Computed values

compound & system & functional & average Bader charge of Pr [e] & average Bader charge of Hf [e] & average Bader charge of O [e] \\
\hline
monoclinic HfO2, space group P21/c, doped with praseodymium (6.25% of cation sites) and containing 1.56% compensating oxygen vacancies & stress-free, one quasi-random Hf30Pr2O63 cell & r2SCAN+rVV10 & 2.21 & 2.72 & -1.36 \\